DFT results

r2SCAN meta-GGA gives an H on metal at an O vacancy holding one H (charge -1; with two electrons trapped on metals) in a-InGaZnO<sub>4</sub> (cooling rate 270 K/ps) (remark: such values missed their lab check, which had only other elements; a learned potential made the glass; most sites may ionize in a larger cell; some sites aren't minima in HSE06; most sites include a lasting rearrangement of the glass; most sites are probably less stable than at charge +1) a size of the quadrupole coupling C_Q of ²H (mean over the 4 sites where it's bonded to 1 In and 1 Ga) of 0.072 MHz.